4H-CSi, nitrogen–nitrogen defect pair (Nᵢ–Nᵢ), 4H polytype, charge -1, spin 1/2, about C1 symmetry, nucleus: N with 1 C at 1.38 Å and 3 Si at 1.80 to 2.01 Å, part of the defect and with the most spin
functional: HSE06
remark: this charge is never the stable one
nitrogen-14 hyperfine interaction tensor eigenvalue closest to zero: -8.09 MHz
nitrogen-14 hyperfine interaction tensor eigenvalue with the middle absolute value: -8.81 MHz
largest-magnitude principal component of the nitrogen-14 hyperfine interaction: 58.5 MHz
core spin-polarisation contribution to the ¹⁴N Fermi contact term: -22.5 MHz

Hf₀.₅Zr₀.₅O₂:(V,N) in the polar Pca2₁ phase, 6.25% cation-site V and 3.12% anion-site N, unstressed, disorder represented by a single Hf₁₅Zr₁₅V₂O₆₂N₂ quasirandom cell
functional: PBEsol
direction-averaged clamped-strain static permittivity: 26.4
low-frequency dielectric constant along [100], the long axis, at constant strain: 23.0
ε22^S (static): 28.3
ε33^S (static, polar axis c): 27.9

NH/MoSi₂(112) adsorption system (tetragonal phase, Si-terminated, 16.9 Si/nm² preadsorbed), in-plane cell area 1.24 nm²
functional: optB88-vdW//rev-vdW-DF2
remark: the same calculation in rev-vdW-DF2 missed its lab check on clean surfaces; the surface itself rearranges; the layer rearranges into a lower form than its reference
E_f (vs. NH₃(g), H₂(g)): -1.26 eV
adsorption energy difference from the bare surface (positive if weaker): -0.60 eV

bare W(110), reaction MoF6 → MoF5* + F* at a full inhibitor layer of acetic acid (bound by AcOH → C2H3O2* + ½ H2; 7.4 per nm²), less one molecule per cell,, 1.48 nm² cell
functional: r2SCAN+rVV10
Mo–F distance of the forming or breaking bond in the activated complex: 2.00 Å
F–W distance of the forming or breaking bond in the activated complex: 2.65 Å